First-principles data

[PBE] GeSb2Te4, two-dimensional structure, -1% uniaxial strain along a shortest lattice vector: computed band gap Eg = 0.81 eV